First-principles data

Y3CuGeSe7 (space group P63), Sn substituting for Ge, 1 in 4
functional: HSE06
cell parameter a: 10.24 Å
unit cell dimension c: 6.225 Å
mean dopant-site bond length (CN = 4): 2.513 Å
ΔV_atom/V_atom: 1.160 %

Ga3InP4 (space group Amm2), Te on the P site (Te_{P}) (next to 4 Ga), 1/16 substitution
functional: r2SCAN
cell parameter a: 3.978 Å
b lattice parameter: 7.952 Å
unit cell dimension c: 11.26 Å
mean dopant-site bond length (CN = 4): 2.717 Å
ΔV_atom/V_atom: 3.140 %

InPdPtSc (space group F-43m), Ge on the In site (Ge_{In}), 1/8 substitution
functional: r2SCAN
cell parameter a: 6.516 Å
mean dopant-site bond length (CN = 8): 2.739 Å
ΔV_atom/V_atom: -0.945 %

CoRh2Se6 (space group C2/m)
functional: r2SCAN
cell parameter a: 18.45 Å
b lattice parameter: 3.666 Å
unit cell dimension c: 4.921 Å
ρ_calc: 7.372 g/cm³
mean nearest-neighbour (NN) spacing: 2.426 Å
interaxial angle β in the conventional cell: 90.13 deg